Simulation summary

Compound, Space group, Case, Functional, Remark, Total magnetic moment per atom [Bohr magnetons per atom]
Ni3Rh(111) surface, "Pm-3m, cubic", 8.2 Å film, r²SCAN+rVV10, -, 0.93
Ir4Mn(001) surface, "I4/m, tetragonal", 3.8 Å film, r²SCAN+SOC, not the ground state; doubtful, 0.65